Simulation summary

Ta5NbHgSn in Pmm2
functional: GGA-PBE
energy relative to the composition-weighted average of Nb6HgSn and Ta6HgSn in their Pm-3 forms: -1.102 meV atom⁻¹

θ-TaN in P-6m2, neutral N interstitial, 36-atom cell
functional: GGA-PBEsol
DOS within ~0.4 eV of E_F: 0.109 states/eV per atom

rutile SnO2 in P42/mnm, (001) surface, 9.6 Å film
functional: r²SCAN
IP: 6.85 eV
measured: SnO2 (P42/mnm): ionisation energy = 7.9 eV (valence band maximum relative to vacuum)

YSc2InN4 in R-3m, neutral In vacancy, 32-site supercell
functional: r²SCAN
mean radial shift ⟨Δr⟩ of the defect's first neighbours (negative if inward): 0.113 Å
maximum host-atom displacement: 0.116 Å

TiSnTaS6 in R3, 2D sheet, 2-layer slab
functional: LDA
remark: doubtful
vacuum work function: 5.94 eV

TaNbAsP in Imm2, As-site Sn, doped with 20% tin
functional: GGA-PBEsol
lattice constant a: 3.351 Å
b lattice parameter: 3.460 Å
lattice constant c: 11.47 Å
average bond length at the dopant site (6 nearest neighbors): 2.699 Å
change in cell volume per atom: 2.068 %

PtPdGeSi in Pmn21, (100) surface, 3.6 Å film
functional: PW91
vacuum work function: 4.82 eV

In3AsSbP in Cmc2_1
functional: revPBE
DOS within ~0.4 eV of E_F: 0.410 states/eV per atom